Calculated properties

Pt2B (P6_3/mmc, hexagonal) was studied in PBE, where its net magnetic moment μ equals 0.00 Bohr magnetons per atom.

O3-type NaCoO2 was studied in r2SCAN+U, where its shear elastic modulus equals 106.8 GPa and its Young's modulus equals 262 GPa.

USbS (P4/nmm, tetragonal) was studied in r2SCAN (remark: the magnetic order is undecided), where its largest atom-resolved magnetic moment equals 2.54 μB, its saturation magnetization equals 0.44 T, its magnitude of the spin polarization at the Fermi level equals 72 % and its energy change from FM to the most stable non-FM ordering equals 1 meV per magnetic atom.

MnClF2 (I4/mcm) was studied in r2SCAN+U+rVV10, where its spin polarisation of the current along its most favourable direction equals 0.0 %, its max. AM spin splitting equals 0.00 eV, its average AM spin splitting equals 0.000 eV and its E(lowest non-altermagnetic order) − E(lowest altermagnetic order) equals -223.7 meV per magnetic atom.

Mg2CdSb2 (P3m1) was studied in r2SCAN, where its cell volume per atom equals 26.4 Å³/atom.

NbO2I (Pnma) was studied in r2SCAN+rVV10, where its theoretical density equals 5.42 g/cm^3, its energy relative to competing phases equals -20 meV/atom and its cohesive energy equals 5.71 eV atom⁻¹.

Within r2SCAN, LiLa4AuO8 (Cmmm, orthorhombic) is found to have a ΔHf of -2.98 eV atom⁻¹.

NaScIn2F6 (Fm-3m, cubic) was studied in r2SCAN, where its cell volume per atom equals 15.8 Å³/atom.

Experimentally, K2CrO4 (tarapacaite, Pnma) has a density of 2.73 g/cm³. K2CrO4 (P-3m1, trigonal) was studied in r2SCAN, where its theoretical density equals 2.65 g/cm^3, its energy relative to competing phases equals 33 meV/atom and its cohesive energy equals 4.48 eV atom⁻¹.

Within r2SCAN, B2 ScCd is found to have a net magnetic moment μ of 0.00 Bohr magnetons per atom.

KLiS (P6_3/mmc, hexagonal) was studied in r2SCAN, where its ΔHf equals -1.38 eV atom⁻¹.

CuZnGeO4 (Pccm) was studied in r2SCAN, where its ΔHf equals -1.38 eV atom⁻¹.